DFT results

Cr_{In} in zincblende indium phosphide (space group F-43m) (charge q = 0, 2S = 3) was studied in GGA-PBEsol (remark: its small supercell probably lowers the symmetry; rough, as its electronic state depends on the k-points; sensitive to a small gap between the defect's levels), where its on-site force constant of Cr (softest direction) equals 10.5 eV/Å², its on-site force constant of Cr (intermediate direction) equals 10.5 eV/Å² and its on-site force constant of Cr (stiffest direction) equals 10.9 eV/Å².